Simulation summary

| crystal | case | theory | remark | result |
|---|---|---|---|---|
| hydroxyl-terminated α-Al2O3(0001) (15.3 μ-OH/nm²) | band of the bend of OH bonded to two Al (the 5th highest in wavenumber of 7 such; 2 modes per cell) at the reacting site before the step O-H* + (O)2MoF4* → (O)3MoF3* + HF (earlier: MoF6 binds at O-H and loses F as HF, then the grafted group loses F as HF to another O-H), 1.4 nm² cell | PBEsol | not checked against measurements; less sure, as it couples to atoms that were held | infrared intensity (per cell, field normal to the surface) 13 km/mol |
| β-Si3N4(0001) with surface densities of 6.0 nm⁻² for NH2 and 6.0 nm⁻² for NH | band of the umbrella of CH3 bonded to N (2 modes per cell) at the reacting site before the step N-Hf(NH2)(NEtMe)2* + NH3 → N-Hf(NH2)2(NEtMe)* + HNEtMe (earlier: Hf(NEtMe)4 binds at N-H and loses NEtMe as HNEtMe, then NH3 replaces the grafted group's NEtMe with NH2, releasing HNEtMe), 1.5 nm² cell | PBEsol | not checked against measurements; rough, from few k-points | infrared intensity (per cell, summed over both in-plane directions) 9.9 km/mol |
| bare molybdenum (110) substrate | band of the C-H stretch of CH2 bonded to three Mo (the higher in wavenumber of 2 such; one mode per cell) at the reacting site after the step Me* → CH2* + H* (earlier: Me is adsorbed alone), 1.1 nm² cell | r2SCAN+rVV10 | not checked against measurements; the product may have lower forms | infrared intensity (per cell, field normal to the surface) 1.8 km/mol |
| (2×2)-O/Ir(111), 0.25 ML in fcc hollow sites | band of the bend of CH bonded to two C and Ru (mixed with the C-C stretch of CH bonded to two C and Ru; the highest in wavenumber of 6 such; 2 modes per cell) at the reacting site after the step RuCp2 → Ru(C5H5)* + C5H5*, 1.0 nm² cell | PBEsol | not checked against measurements; the product may have lower forms | infrared intensity (per cell, field normal to the surface) 0.3 km/mol |